[r2SCAN on r2SCAN+rVV10 geometries] clean Ru(0001), surface Ru atom (bonded to 9 Ru, and to C of the adsorbate; 0.2 Å above the adsorbate-free surface's top heavy atom) beside intact adsorbed 1,3-dimethylimidazol-2-ylidene, coverage 0.99 per nm²: ground-state Bader charge of Ru = 0.08 e, Bader charge of Ru with the core hole (hole charge included) = -0.20 e
[r2SCAN on r2SCAN+rVV10 geometries] RuAl(110) (clean surface), surface Ru atom (bonded to 6 Al and 4 Ru, and to 2 C of the adsorbate; 0.1 Å above the adsorbate-free surface's top heavy atom; one of 2 alike) beside intact adsorbed pyrrole, coverage 1.00 per nm²: ground-state Bader charge of Ru = -1.45 e, Bader charge of Ru with the core hole (hole charge included) = -1.36 e